Computed values

HSE06 run on CaCu6As2 [P4/mmm, No. 123] (remark: doubtful: it includes the strain energy of another functional's geometry) finished: heat of formation = -0.30 eV/atom
LDA run on CsTlPdSe2 [Imm2, No. 44] (remark: doubtful: it includes the strain energy of another functional's geometry) finished: heat of formation = -0.58 eV/atom